Computed values

Crystal; Case; Method; Remark; Result
free-standing HfO₂ slab (parent phase: monoclinic P21/c, orientation: (010), cation layers: 5); unpassivated; HSE06 on r2SCAN+rVV10 geometries; "not checked against measurements; it may have no barrier to the lower form; only metastable; the k-mesh can miss a band edge"; "ionisation energy I measured to the upper of the slab's two vacuum levels 8.57 eV; ionisation energy on the lower-vacuum-level side 8.48 eV; electron affinity E_ea of the termination with the higher vacuum energy 3.62 eV; electron affinity (EA) on the lower-vacuum-level side 3.53 eV; theoretical VBM–CBM gap (counting any surface states) 4.95 eV"
freestanding ZrO₂ membrane with (001) faces and 12 cation layers, derived from the polar oIII polymorph (Pca2_1); P ∥ c, 1×2 cell, 1 O²⁻ moved (P− face → P+ face) per 53 Å²; one-shot HSE06 on r2SCAN+rVV10 orbitals and geometries; "not checked against measurements; the k-mesh can miss a band edge"; "ionization energy I at the face with positive polarization charge 8.03 eV; ionization potential of the negatively polarized surface 8.25 eV; electron affinity of the positive polar surface 3.11 eV; electron affinity (negative polarization face) 3.33 eV; theoretical VBM–CBM gap (counting any surface states) 4.92 eV"